{"formula": "tetragonal YSc2InN4", "sg": "I-4m2", "case": "neutral Y on the In site, 32-atom supercell", "xc": "PBEsol", "average displacement of first-nearest-neighbor atoms away from the defect site [angstrom]": -0.007, "greatest distance moved by any host atom [angstrom]": 0.030}
{"formula": "trigonal TaW2MoN4", "sg": "P3m1", "case": "neutral vacancy on the Ta sublattice, 32-atom supercell", "xc": "PBEsol", "average displacement of first-nearest-neighbor atoms away from the defect site [angstrom]": -0.240, "greatest distance moved by any host atom [angstrom]": 1.475}
{"formula": "monoclinic GaAl3P3As", "sg": "Cm", "case": "neutral vacancy on the Al sublattice (next to 2 As and 2 P), (001) biaxial strain ε = -1% (indexed on the ordered crystal's axes), 32 atoms per cell", "xc": "PBEsol", "average displacement of first-nearest-neighbor atoms away from the defect site [angstrom]": -0.283, "greatest distance moved by any host atom [angstrom]": 0.452}
{"formula": "rhombohedral Al5P3Sb2", "sg": "R3m", "case": "neutral Al on the Sb site (site 2 of 2), 40-atom supercell", "xc": "PBE", "average displacement of first-nearest-neighbor atoms away from the defect site [angstrom]": -0.076, "greatest distance moved by any host atom [angstrom]": 0.144}
{"formula": "hexagonal ditantalum nitride", "sg": "P-31m", "case": "neutral vacancy on the Ta sublattice, 27-atom supercell", "xc": "PBE", "average displacement of first-nearest-neighbor atoms away from the defect site [angstrom]": 0.039, "greatest distance moved by any host atom [angstrom]": 0.149}
{"formula": "trigonal Hf2S2SeTe", "sg": "P3m1", "case": "neutral vacancy on the Hf sublattice (6-fold site), 24-atom supercell", "xc": "rVV10", "remark": "doubtful: the cell, or its vacuum, may be too small for this result", "average displacement of first-nearest-neighbor atoms away from the defect site [angstrom]": 0.205, "greatest distance moved by any host atom [angstrom]": 1.046}
{"formula": "marcasite iron disulfide", "sg": "Pnnm", "case": "neutral vacancy on the Fe sublattice, 24-atom supercell", "xc": "r2SCAN", "average displacement of first-nearest-neighbor atoms away from the defect site [angstrom]": 0.059, "greatest distance moved by any host atom [angstrom]": 0.086}
{"formula": "3R-molybdenum diselenide", "case": "neutral vacancy on the Se sublattice (site 1 of 2), 36-atom supercell", "xc": "rVV10", "average displacement of first-nearest-neighbor atoms away from the defect site [angstrom]": -0.031, "greatest distance moved by any host atom [angstrom]": 0.105}
{"formula": "orthorhombic vanadium dioxide (VO2)", "sg": "Pnma", "case": "neutral vacancy on the O sublattice (2-fold site), 24-atom supercell", "xc": "PBEsol", "average displacement of first-nearest-neighbor atoms away from the defect site [angstrom]": 0.204, "greatest distance moved by any host atom [angstrom]": 0.293}
{"formula": "rhombohedral NiHfO3", "sg": "R-3", "case": "neutral vacancy on the Hf sublattice, 40-atom supercell", "xc": "PBE", "average displacement of first-nearest-neighbor atoms away from the defect site [angstrom]": 0.194, "greatest distance moved by any host atom [angstrom]": 0.317}
{"formula": "Zr2CSn MAX phase", "sg": "P63/mmc", "case": "neutral C vacancy, 32-atom cell", "xc": "r2SCAN", "average displacement of first-nearest-neighbor atoms away from the defect site [angstrom]": 0.076, "greatest distance moved by any host atom [angstrom]": 0.077}
{"formula": "BaPbNb2O6", "sg": "P4/mmm", "case": "neutral Ba vacancy, 40-atom cell", "xc": "PBEsol", "average displacement of first-nearest-neighbor atoms away from the defect site [angstrom]": 0.051, "greatest distance moved by any host atom [angstrom]": 0.284}
{"formula": "cubic Hg4Te3Se", "sg": "P-43m", "case": "neutral vacancy on the Se sublattice, 32-atom supercell", "xc": "PBEsol", "average displacement of first-nearest-neighbor atoms away from the defect site [angstrom]": -0.210, "greatest distance moved by any host atom [angstrom]": 2.824}
{"formula": "trigonal YScInN3", "sg": "P3m1", "case": "neutral vacancy on the In sublattice, 24-atom supercell", "xc": "PBEsol", "average displacement of first-nearest-neighbor atoms away from the defect site [angstrom]": 0.118, "greatest distance moved by any host atom [angstrom]": 0.130}
{"formula": "3C-gallium phosphide", "case": "neutral vacancy on the Ga sublattice, 32-atom supercell", "xc": "LDA", "average displacement of first-nearest-neighbor atoms away from the defect site [angstrom]": -0.166, "greatest distance moved by any host atom [angstrom]": 0.166}
{"formula": "Bi2Te2Se", "sg": "R-3m", "case": "neutral Se-on-Bi antisite, 35-atom cell", "xc": "PBE+D3(BJ)", "average displacement of first-nearest-neighbor atoms away from the defect site [angstrom]": 0.034, "greatest distance moved by any host atom [angstrom]": 0.080}
{"formula": "trigonal InAlSb2", "sg": "P3m1", "case": "neutral Al on the In site, 36-atom supercell", "xc": "r2SCAN", "average displacement of first-nearest-neighbor atoms away from the defect site [angstrom]": -0.120, "greatest distance moved by any host atom [angstrom]": 0.132}
{"formula": "rhombohedral PtNiTe2", "sg": "R3m", "case": "neutral Ni on the Pt site, 28-atom simulation cell, +1.5% equibiaxial strain parallel to (0001)", "xc": "rev-vdW-DF2", "average displacement of first-nearest-neighbor atoms away from the defect site [angstrom]": -0.103, "greatest distance moved by any host atom [angstrom]": 0.158}
{"formula": "tetragonal CaPbTe2", "sg": "P4/mmm", "case": "neutral vacancy on the Te sublattice (next to 4 Ca and 2 Pb), 32-atom supercell", "xc": "PBE", "average displacement of first-nearest-neighbor atoms away from the defect site [angstrom]": 0.019, "greatest distance moved by any host atom [angstrom]": 0.159}
{"formula": "trigonal AlBN2", "sg": "P3m1", "case": "neutral B on the Al site (site 2 of 2), (0001) biaxial strain ε = -2% (indexed on the ordered crystal's axes), 32 atoms per cell", "xc": "PBEsol", "average displacement of first-nearest-neighbor atoms away from the defect site [angstrom]": -0.186, "greatest distance moved by any host atom [angstrom]": 0.261}
{"formula": "monoclinic hafnium oxide", "case": "neutral vacancy on the O sublattice (3-fold site), 24-atom supercell", "xc": "PBE", "average displacement of first-nearest-neighbor atoms away from the defect site [angstrom]": -0.018, "greatest distance moved by any host atom [angstrom]": 0.068}
{"formula": "defect chalcopyrite zinc indium selenide", "case": "neutral vacancy on the Zn sublattice, 35-atom simulation cell, -1% equibiaxial strain parallel to (001)", "xc": "PBEsol", "average displacement of first-nearest-neighbor atoms away from the defect site [angstrom]": -0.246, "greatest distance moved by any host atom [angstrom]": 0.258}
{"formula": "Mg2SeTe", "sg": "Pmn21", "case": "neutral Se-on-Te antisite, 32-atom cell", "xc": "r2SCAN", "average displacement of first-nearest-neighbor atoms away from the defect site [angstrom]": -0.169, "greatest distance moved by any host atom [angstrom]": 0.185}
{"formula": "orthorhombic copper selenophosphate (Cu3PSe4)", "sg": "Pmn2_1", "case": "neutral vacancy on the Se sublattice (site 3 of 3), 32-atom supercell", "xc": "r2SCAN", "average displacement of first-nearest-neighbor atoms away from the defect site [angstrom]": 0.392, "greatest distance moved by any host atom [angstrom]": 0.680}
{"formula": "cubic Mg4SnSiO8", "sg": "F-43m", "case": "neutral vacancy on the Mg sublattice, 28-atom supercell", "xc": "r2SCAN", "average displacement of first-nearest-neighbor atoms away from the defect site [angstrom]": 0.137, "greatest distance moved by any host atom [angstrom]": 0.233}
{"formula": "trigonal GaBP2", "sg": "P3m1", "case": "neutral vacancy on the B sublattice, 36-atom supercell", "xc": "PBEsol", "average displacement of first-nearest-neighbor atoms away from the defect site [angstrom]": -0.315, "greatest distance moved by any host atom [angstrom]": 1.771}
{"formula": "trigonal NbMo2", "sg": "P-3m1", "case": "neutral vacancy on the Nb sublattice, 27-atom supercell", "xc": "r2SCAN", "average displacement of first-nearest-neighbor atoms away from the defect site [angstrom]": -0.051, "greatest distance moved by any host atom [angstrom]": 0.106}
{"formula": "trigonal TaMo3N4", "sg": "P-3m1", "case": "neutral Mo on the Ta site, 32-atom supercell", "xc": "PBE", "average displacement of first-nearest-neighbor atoms away from the defect site [angstrom]": -0.005, "greatest distance moved by any host atom [angstrom]": 0.015}
{"formula": "rhombohedral silver indium telluride (AgInTe2)", "sg": "R3m", "case": "neutral vacancy on the Te sublattice (next to 3 Ag and 1 In), 28-atom supercell", "xc": "PBE", "average displacement of first-nearest-neighbor atoms away from the defect site [angstrom]": 0.149, "greatest distance moved by any host atom [angstrom]": 0.926}
{"formula": "monoclinic GeSi5", "sg": "P2/m", "case": "neutral vacancy on the Si sublattice (site 3 of 5), 24-atom supercell", "xc": "PBE", "remark": "doubtful: the cell, or its vacuum, may be too small for this result", "average displacement of first-nearest-neighbor atoms away from the defect site [angstrom]": 0.204, "greatest distance moved by any host atom [angstrom]": 0.858}
{"formula": "cubic Laves phase ScCo2", "case": "neutral vacancy on the Co sublattice, 24-atom supercell", "xc": "PBE", "average displacement of first-nearest-neighbor atoms away from the defect site [angstrom]": -0.017, "greatest distance moved by any host atom [angstrom]": 0.027}
{"formula": "trigonal lanthanum oxyselenide (La2O2Se)", "sg": "P-3m1", "case": "neutral vacancy on the O sublattice, 30-atom supercell", "xc": "PBEsol", "average displacement of first-nearest-neighbor atoms away from the defect site [angstrom]": 0.107, "greatest distance moved by any host atom [angstrom]": 0.113}